| formula | case | functional | interatomic distance R(Br-H) of the cleaving bond [Å] | MBO(Br–H) for the breaking bond | r_Pt–Br (forming bond) [Å] | MBO of the forming Pt–Br bond | r_Pt–H (forming bond) [Å] | MBO of the forming Pt–H bond |
|---|---|---|---|---|---|---|---|---|
| the transition state of the gas-phase oxidative addition PtCl2(CO)2 + HBr → PtHBrCl2(CO)2 | singlet path | ωB97X-D3(BJ) | 1.78 | 0.47 | 2.62 | 0.47 | 1.66 | 0.50 |